First-principles data

DFT-PBEsol gives Zr3CN (R-3) a bulk modulus K of 198 GPa.

MACE-MPA-0 (machine-learned potential) gives LaYSb2 (R-3m) a bulk modulus K of 54 GPa.

DFT-PBEsol predicts that Cs2PdPt2S4 (C2/m) has a bulk modulus K of 24 GPa.

PET-OMat-S+D3(BJ) (machine-learned potential) predicts that ScAlP2 (P3m1) has a bulk modulus K of 73 GPa.

DFT-r2SCAN gives Ni3RuAl4 (Im-3m) a bulk modulus K of 189 GPa.

PET-OMat-S (machine-learned potential) gives SnGeSTe (R3m) a bulk modulus K of 30 GPa.

PET-OMAD-S+D3(BJ) (machine-learned potential) predicts that Hf2ZrS4TeSe (Cm) has a bulk modulus K of 42 GPa.

PET-MAD-S 1.6 (machine-learned potential) predicts that W2Si3C5 (P3m1) has a bulk modulus K of 232 GPa.